Computed values

| crystal | space group | system | theory | remark | energy of formation [eV] |
|---|---|---|---|---|---|
| InAlAs2 | R3m | neutral Al vacancy (site 1 of 2), 32-atom cell, from the pure elements | DFT-PBEsol | doubtful | 3.5 |
| Mo3TaN4 | #164 | neutral Ta-site vacancy, 32-atom cell, from the pure elements | DFT-PBE | - | 0.6 |